Compound  Space group  Functional  Result
trigonal NaCaNpBr6 (sodium calcium neptunium bromide)  P-31c  r²SCAN+rVV10  mean atomic volume 33.0 A^3/atom
TiV2Ru  Immm  r2SCAN  K0 210 GPa
orthorhombic CsSrGaS3 (cesium strontium gallium sulfide)  Cmcm  r²SCAN+rVV10  E_hull 82 meV atom⁻¹; cohesive energy 4.10 eV per atom; mass per unit volume 3.56 g/cc
orthorhombic Y-Nb-Pd-Sn compound YNbPd2Sn2  Pmn2_1  r2SCAN  K0 115 GPa
tetragonal LaRh2ZnSi (lanthanum rhodium zinc silicide)  P4/nmm  r2SCAN  λ_dip (reflectance) 480 nm; reflectance at the local minimum of the reflection spectrum 48 %
orthorhombic KBa2PaO5 (potassium barium protactinium oxide)  Immm  r²SCAN shifted to the HSE06 gap with spin–orbit coupling  static index of refraction (electronic only) 1.85; optical dielectric constant 3.42; real refractive index (589 nm) 1.88; long-wavelength refractive-index anisotropy 0.058; refractive-index anisotropy at 589 nm 0.062; constringence 36
trigonal Ba3ZnNb2O9 (barium zinc niobium oxide)  P-3m1  r²SCAN shifted to the HSE06 gap  static index of refraction (electronic only) 2.13; optical dielectric constant 4.54; real refractive index (589 nm) 2.19; long-wavelength refractive-index anisotropy 0.019; refractive-index anisotropy at 589 nm 0.022; constringence 29
V2Rh9Al  P4/mmm  r2SCAN  elastic constant C11 400 GPa; elastic constant C12 193 GPa; elastic constant C13 196 GPa; elastic constant C33 384 GPa; elastic constant C44 175 GPa; elastic constant C66 192 GPa